Calculated properties

r²SCAN molecular dynamics run on TiN(100) with 2 O substituted for each N at 1.4 per nm², from the bare surface, recoil ejection of TiO2 from the surface, 13.15 eV outward normal kick, whole TiO2 moiety with shared ligands, anchored by 4 Ti-N and 4 O-Ti bonds, Ti 1.65 Å below the highest atom, 0.71 nm² cell, 0 K, 1 trajectory finished: greatest force pulling the TiO2 back = 5.32 eV/Å, rise of the TiO2 at the greatest force = 0.960 Å, angle of its flight from the normal (as the TiO2 comes clear) = 29 degrees, kinetic energy of its lateral motion (as the TiO2 comes clear) = 0.37 eV, kinetic energy of its rotation and vibration (as the TiO2 comes clear) = 1.64 eV, kinetic energy of the slab (as the TiO2 comes clear) = 0.56 eV